DFT results

ZrSiO4 (I41/amd), interstitial Al
functional: DFT (r2SCAN)
closest aluminum–oxygen distance, charge state +3: 1.82 angstrom
closest aluminum–oxygen distance, charge state +1: 1.69 angstrom
closest aluminum–oxygen distance, charge state 0: 1.70 angstrom